Hf3V2In (Cmmm) | r²SCAN | DOS within ~0.2 eV of EF 0.492 states/eV per atom | DOS spin polarization near EF -67.70 % | maximum spin magnetic moment on a single atom 2.260 μ_B
Cu₃Sn (P6₃/mmc, #194), -1% biaxial strain in the (0001) plane | r2SCAN+SOC | theoretical electronic band gap 0.00 eV; vs experimental value: unstrained Cu3Sn (phase not stated): band gap 0 eV (a metal, no gap)
Ti₄N (Pm3̄m, #221) | LAK | formation energy -0.76 eV per atom
Cd2InPN4 (Pmn21), on the lattice of Mg2InPN4 | PBEsol (remark: doubtful) | orientationally averaged electronic relative permittivity εr,∞ 6.100 | isotropically averaged refractive index n(λ → ∞) 2.470